According to rev-vdW-DF2, the surface step Ni(CH2CHCH2)* + H* → Ni* + CH3CHCH2* on the Ni/Si-terminated NiSi(111) surface (remark: this method missed its lab check; the saddle is only one stage's, and another may be higher; DFT didn't follow the whole path) has an E_TS − E_IS, with the reactants adsorbed separately as the initial state of 1.32 eV.

At the HSE level, C_O in monoclinic hafnium(IV) oxide [P21/c] (on the 4e site with 3 Hf + 1 O neighbours at a mean 2.19 Å) (remark: this charge state isn't settled) shows a nearest-neighbour distance d_NN of C (neighbour: O), charge +4 of 1.31 Å, a displacement of C from the lattice site in charge state +4 of 1.17 Å, a nearest-neighbour distance d_NN of C (neighbour: O), charge +3 of 1.39 Å, a displacement of C from the lattice site in charge state +3 of 1.03 Å, a nearest-neighbour distance d_NN of C (neighbour: O), charge +1 of 1.40 Å and a displacement of C from the lattice site in charge state +1 of 0.91 Å.